Computed values

a-Al2O3 on a-SiO2, Al atom (bonded to 4 O at 1.76 to 1.81 Å; 2.6 Å from the defect's centre; 3.3 Å into the amorphous Al2O3 from the interface) at an O vacancy (charge +2; 5.2 Å into the amorphous Al2O3 from the interface) in a stack / PBEsol ΔSCF on HSE06 geometries (remark: atoms' shifts narrowly missed their lab check; one small model of the interface; includes a wider rearrangement of the stack; the frozen core made Al's shifts 12% off in test molecules) / core-level Al 2p binding-energy shift (relative to the mean line inside the amorphous Al2O3 without the defect) 0.83 eV / initial-state part of the Al 2p shift (relative to the mean line inside the amorphous Al2O3 without the defect) 0.77 eV / final-state (screening) part of the Al 2p shift (relative to the mean line inside the amorphous Al2O3 without the defect) 0.06 eV
wurtzite GaN, Al_Ga-Zn_Ga pair, charge -1, atom: Al with 4 N at 1.85 to 1.91 Å, part of the defect / r2SCAN ΔSCF (remark: such values missed their lab check, which had only other elements) / core-level Al 2p binding-energy shift (relative to Al on Ga's site at charge 0) -0.53 eV / initial-state part of the Al 2p shift (relative to Al on Ga's site at charge 0) -0.52 eV / final-state (screening) part of the Al 2p shift (relative to Al on Ga's site at charge 0) -0.01 eV
hexagonal La2O3 (P-3m1), Al_La-H_i pair, charge -1, atom: Al with 4 O at 1.78 to 1.82 Å, part of the defect / r2SCAN ΔSCF (remark: such values missed their lab check, which had only other elements) / core-level Al 2p binding-energy shift (relative to Al on La's site at charge 0) -0.10 eV / initial-state part of the Al 2p shift (relative to Al on La's site at charge 0) -0.10 eV / final-state (screening) part of the Al 2p shift (relative to Al on La's site at charge 0) 0.00 eV
a-Al2O3 on a-InGaZnO4, Al atom (bonded to 4 O at 1.71 to 1.78 Å; 4.9 Å from the defect's centre; 0.9 Å into the amorphous Al2O3 from the interface) at an O vacancy with added H (charge +3; 2.1 Å into the amorphous InGaZnO4 from the interface) in a stack / PBEsol ΔSCF on HSE06 geometries (remark: atoms' shifts narrowly missed their lab check; one small model of the interface; includes a wider rearrangement of the stack; an unsure alignment; atoms move off their sites; the passivant doesn't stay bonded at the defect; the frozen core made Al's shifts 12% off in test molecules) / core-level Al 2p binding-energy shift (relative to the mean line inside the amorphous Al2O3 without the defect) 0.31 eV / initial-state part of the Al 2p shift (relative to the mean line inside the amorphous Al2O3 without the defect) 0.38 eV / final-state (screening) part of the Al 2p shift (relative to the mean line inside the amorphous Al2O3 without the defect) -0.07 eV